transition-state theory on HSE06-D3(BJ)//r²SCAN+rVV10 run on (101) face of α-cristobalite (SiO2) bearing 4.9 single silanols (≡Si–OH) per square nanometre, reaction O-InMe2* + MeNH2 → O-InMe(NHMe)* + CH4 (co-reactant's ligand exchange; following O-H* + InMe3 → O-InMe2* + CH4; the grafted In is bonded to one O and one OH of the surface), 1.63 nm² cell (remark: r2SCAN+rVV10 missed its lab check on barriers) finished: base-10 logarithm of the forward reaction rate constant (s⁻¹) from the adsorbed complex at 100 °C = -3.4, base-10 logarithm of the forward reaction rate constant (s⁻¹) from the adsorbed complex at 200 °C = 0.0, base-10 logarithm of the forward reaction rate constant (s⁻¹) from the adsorbed complex at 300 °C = 2.1, base-10 logarithm of the forward reaction rate constant (s⁻¹) from the adsorbed complex at 400 °C = 3.7